Crystal  Space group  Case  Theory  3rd-order/2nd-order force ratio in percent for thermal displacements with classical statistics  Γ_4ph as a percentage of Γ_total for heat-carrying phonons  Percent of lattice heat conduction due to interband phonon tunneling
Ca3TaN3  Cmcm, orthorhombic  at 600 kelvin  r²SCAN  22  16  13
ZrSe2  P21/m, monoclinic  at 600 kelvin  r²SCAN  23  9  6
K5ScO4  Pmmn, orthorhombic  at 300 kelvin  r²SCAN  22  9  20
LiLuW2O8  P2/c, monoclinic  at 300 kelvin  r²SCAN  15  6  16
InMoO4  P21/c, monoclinic  at 600 kelvin  r²SCAN+U  22  10  23
SrSe2O5  P-1, triclinic  at 600 kelvin  r²SCAN  23  21  46
TmCrTeO6  P-31c, trigonal  at 300 kelvin  r²SCAN+U  13  4  2
RhSbP  P21/c, monoclinic  at 300 kelvin  r²SCAN  13  2  0.00
BaCaMgBi2  Cmc21, orthorhombic  at 600 kelvin  r²SCAN+rVV10  27  18  11
hexagonal MoP  -  at 300 kelvin  r²SCAN  12  2  0.00
beryl (Be3Al2Si6O18)  -  at 600 kelvin  r²SCAN  17  10  18
ordered WSe0.5S1.5  P-6m2, hexagonal  at 600 kelvin  r²SCAN+rVV10  16  9  0.00